Calculated properties

When Fm-3m BaTe(100) grown on P-4m2 CdZnTe2(100) [zincblende (110)] is calculated with r2SCAN+rVV10 with HSE06 band edges, the valence offset (film less substrate) is -0.256 eV and the conduction offset (film less substrate) is 0.258 eV. We ran r2SCAN+rVV10 on I4/mcm Fe2B(101) on R-3m RbErS2(10-11) (remark: this method failed a lab check: work of separation) and found that its work of separation is 0.867 J/m². We ran r2SCAN+rVV10 on Fm-3m Rh(111) on top of P2_1/m TiS3(001) (remark: this method failed a lab check: work of separation) and found that its work of separation is 1.64 J/m². When Fm-3m K2PtCl6(111) on top of P2_1/c Ag2SiS3(10-1), coincidence cell 2 is calculated with r2SCAN+rVV10, the work of separation is 0.243 J/m², the shortest distance across is 2.78 Å and the interface dipole is -0.467 eV.